Simulation summary

r2SCAN+rVV10 gives the (100) surface of Bi<sub>2</sub>Sn<sub>5</sub>In<sub>2</sub> in C2/m (remark: perhaps lowered by a distortion) an E<sub>surf</sub> of 0.3 J/m^2.
r2SCAN with the RPA's correction gives a neutral C monovacancy in ordered Hf<sub>1.5</sub>Zr<sub>0.5</sub>C in R-3m a vacancy formation energy for the most electronegative species with RPA correction of 2.95 eV.
r²SCAN predicts that SnPd<sub>2</sub>K<sub>2</sub> in P-3m1 has a shear modulus G of 5 GPa and an E of 14 GPa.
r²SCAN gives AgZn2AlS4 in I-42m an ionisation energy of a hydrogen-like donor of 48.0 meV, a hydrogenic donor radius of 18.2 Å and a total (electronic + ionic) dielectric constant ε<sub>0</sub> for screening of a point charge of 8.3.
r²SCAN predicts that Sr3B2S6 in R-3c has a mass per unit volume of 3.04 g/cm^3, a decomposition energy ΔE<sub>d</sub> (compound minus competing phases) of 16 meV per atom and a cohesive energy (E<sub>coh</sub>) of 4.81 eV/atom.
r²SCAN gives kesterite SnBeCu<sub>2</sub>Se<sub>4</sub> a bulk elastic modulus of 68 GPa.
r2SCANh predicts that Mg<sub>32</sub>C<sub>15</sub>P in Im-3m has a calculated electronic band gap of 0.0 eV.
r²SCAN predicts that the (110) surface of Ga<sub>4</sub>Cr in Im-3m (remark: on (110), O next to Cr and Ga, H to Cr) has a H<sub>2</sub>O dissociated-state energy with the fragments next to each other (r2SCAN meta-GGA) of -1.38 eV.
r²SCAN predicts that Zr2Ge3 in Immm has a bulk elastic modulus of 118 GPa.
r²SCAN predicts that a neutral O vacancy in Sr2Ir2O7 in Fd-3m (O-rich) has an E<sub>f</sub> of 0.2 eV.
r²SCAN predicts that FeSn2 in I4/mcm has a maximum magnetic moment on an individual atom of 2.50 μB, a magnetisation μ<sub>0M</sub> of 0.00 T, a spin polarization ratio at the Fermi energy (absolute value) of 0.00 % and a magnetic energy difference ΔE = E<sub>other</sub> − E<sub>FM</sub> (lowest-energy other order) of -63 meV per magnetic atom. Experiment gives it an ordered moment of 1.64 μB (C16 (CuAl2 type), for Fe, 5 K).
r²SCAN predicts that the (110) surface of MoSi2-type PdTi<sub>2</sub> has an electron work function of 4.1 eV.
r²SCAN predicts that the (111) surface of C15b Laves phase SnCu<sub>4</sub>Mg has an E<sub>surf</sub> of 1.4 J/m^2.
PBEsol gives Sn<sub>2</sub>TiO<sub>4</sub> in P4<sub>2</sub>/mbc a mass per unit volume of 5.46 g/cm^3 and a decomposition energy ΔE<sub>d</sub> (compound minus competing phases) of 8 meV per atom.
r2SCAN+rVV10 gives the (110) surface of K<sub>2</sub>GeTe<sub>4</sub> in P2<sub>1</sub>/c an E<sub>surf</sub> of 0.2 J/m^2.
r²SCAN gives NbAu3 in P4/mmm a bulk elastic modulus of 166 GPa.
HSE06, as a correction to r2SCAN+rVV10 gives the (010) surface of Cd(NO<sub>3</sub>)(OH)·H<sub>2</sub>O in Pbca an IP (HSE06) of 8.58 eV and an electron affinity (EA) from the HSE06 hybrid functional of 3.29 eV.
r²SCAN gives the (110) surface of PdCa<sub>3</sub>N in Pm-3m an E<sub>surf</sub> of 0.8 J/m^2.
r²SCAN predicts that Ti<sub>2</sub>N in P-31m has a bulk elastic modulus of 212 GPa.
PBEsol gives Hg<sub>2</sub>Ag in I4/mcm a cell volume per atom of 21 Å^3/atom.
r2SCAN+U+rVV10 gives the (110) surface of Gd3CuO6 in P-1 (remark: perhaps lowered by a distortion) an E<sub>surf</sub> of 1.2 J/m^2.
r²SCAN gives the (110) surface of AlNaTe<sub>2</sub> in I4/mcm an E<sub>surf</sub> of 0.1 J/m^2.
r2SCAN+rVV10 gives Zn<sub>2</sub>Au<sub>4</sub>Dy<sub>3</sub> in Amm2 a crystal elongation from the Wulff construction of 1.01, an equilibrium morphology flatness of 1.103, a Wulff area ratio A<sub>hkl</sub>/A<sub>total</sub> for the dominant form of 31 %, a surface energy weighted by Wulff facet area fractions of 1.44 J/m^2, a formation energy at a particle size of 5 nm of -0.587 eV/atom and an ECS sphericity of 0.96.
G0W0 from r2SCAN gives Li2PdO2 in Immm a lowest direct E<sub>g</sub>^QP (G0W0 from r2SCAN) of 3.93 eV and an offset of the smallest direct gap above the band gap in G0W0 starting from r2SCAN of 0.46 eV.
r²SCAN predicts that Ti<sub>6</sub>Sr<sub>2</sub>O<sub>13</sub> in C2/m has a mass per unit volume of 4.33 g/cm^3, a decomposition energy ΔE<sub>d</sub> (compound minus competing phases) of 8 meV per atom and a cohesive energy (E<sub>coh</sub>) of 6.62 eV/atom.
r²SCAN gives the (101) surface of OsNb<sub>2</sub>B<sub>2</sub> in P4/mnc an E<sub>surf</sub> of 2.7 J/m^2.
HSE06 predicts that RbPrO2 in R-3m (remark: 4f levels left out) has a calculated direct band gap of 4.82 eV and a calculated E<sub>g</sub> (with SOC) of 4.73 eV.
the study of adsorption in HSE06 (starting from r2SCAN's structures) predicts that the (010) surface of SnMgAsP in Cc (slab: large) has a HSE06 adsorption energy of CO of -0.54 eV.
r2SCAN+U predicts that NiSiO<sub>3</sub> in C2/c has a magnetic moment of 0.0 μB/atom.
HSE06 predicts that CuNa<sub>2</sub>KO<sub>2</sub> in I4mm has a calculated direct band gap of 3.78 eV.
HSE06 predicts that hexagonal GaYO<sub>3</sub> in P6<sub>3</sub>cm has a calculated direct band gap of 4.76 eV.
r2SCAN+rVV10 predicts that Cd<sub>3</sub>Ag<sub>3</sub>Y<sub>2</sub> in R3m has a mass per unit volume of 8.33 g/cm^3, a decomposition energy ΔE<sub>d</sub> (compound minus competing phases) of 1 meV per atom, a cohesive energy (E<sub>coh</sub>) of 3.08 eV/atom and a total density of states (TDOS) at E<sub>F</sub> of 0.49 per eV per atom.